Crystal & Symmetry & Theory & Result \\
\hline
BaSrO4 & Amm2 & HSE06 & cell volume per atom 19.3 Å³ per atom \\
Bi2Ba2O7 & Imma & r²SCAN & ΔEf -1.83 eV/atom \\
ordered Cd0.8Mg0.2Te & R-3m & GAM & average DOS within approximately ±0.2 eV of the Fermi level 0.480 states/eV per atom \\
ZnPdSrBa & R3m & mBEEF & calculated band-gap energy 0.00 eV \\